First-principles data

(Ca, Si)-codoped w-Al0.67Sc0.33N with Ca on 8.33% and Si on 8.33% of cation sites, 0 GPa, Al24Sc16Si4Ca4N48 quasirandom supercell, single configuration / DFT-PBEsol (remark: the same calculation in r2SCAN+rVV10 missed its lab check) / thickness coupling coefficient kt² 26.7 %
w-GaN, film orientation (0001), biaxial strain ε = +2% / DFT (LDA) (remark: not checked against measurements) / thickness coupling coefficient kt² 2.9 %
AlN (wurtzite), Zr content 6.25% of cation sites, compensating cation vacancies 2.08% of cation sites, (0001) film, -3% biaxial strain, one Al44Zr3N48 SQS / DFT-PBEsol (remark: the same calculation in r2SCAN+rVV10 missed its lab check) / thickness coupling coefficient kt² 10.6 %
B4 ZnO with 2.08% S occupancy of the anion site, Zn48O47S supercell, zero stress / DFT-PBEsol (remark: not checked against measurements) / thickness coupling coefficient kt² 6.8 %
wurtzite GaN with Be on 12.5% of the cation sites and compensating vacancies on 4.17% of the N sites, stress-free, one quasi-random Ga42Be6N46 cell / DFT-HSE06 (remark: not checked against measurements) / thickness coupling coefficient kt² 1.6 %
wurtzite GaN with Mg on 16.7% of the cation sites and Nb on 8.33% of the cation sites, stress-free, one quasi-random Ga36Mg8Nb4N48 cell / DFT (LDA) (remark: not checked against measurements) / thickness coupling coefficient kt² 3.8 %
wurtzite Al0.75Sc0.25N with P on 4.17% of the anion sites, stress-free, one quasi-random Al36Sc12P2N46 cell / DFT-r2SCAN (remark: the same calculation in r2SCAN+rVV10 missed its lab check) / thickness coupling coefficient kt² 11.7 %
Al0.83Sc0.17N (wurtzite), Gd content 16.7% of cation sites, 0 GPa, Al32Sc8Gd8N48 quasirandom supercell, single configuration / DFT-HSE06 (remark: the same calculation in r2SCAN+rVV10 missed its lab check) / thickness coupling coefficient kt² 14.2 %